DFT results

1. Nb3Al2N (P4_132): r2SCAN volume per atom 14.5 Å³ per atom
2. CdAs2 (cadmium diarsenide) (I4_122): r2SCAN+rVV10 a-axis lattice thermal conductivity at room temperature (r2SCAN, phonon BTE) 2.72 W m-1 K-1, lattice contribution to the thermal conductivity along b at room temperature (Boltzmann transport, r2SCAN meta-GGA) 2.72 W m-1 K-1, lattice contribution to the c-axis thermal conductivity at room temperature from Boltzmann transport theory at the r2SCAN level 5.51 W m-1 K-1, phonon mean free path at 50% cumulative lattice thermal conductivity at room temperature (BTE, r2SCAN) 62.6 nm, isotopically pure average lattice thermal conductivity at room temperature (r2SCAN, BTE) 3.67 W m-1 K-1, four-phonon (4ph) share of scattering among the phonons responsible for heat transport at room temperature from the Peierls–Boltzmann equation in r2SCAN 11.4 %
3. CaScO(BO3) (Pnma), (210) facet: r2SCAN surface formation energy 0.77 J/m²
4. MgNi3B4O10 (P1): r2SCAN+U volume per atom 9.4 Å³ per atom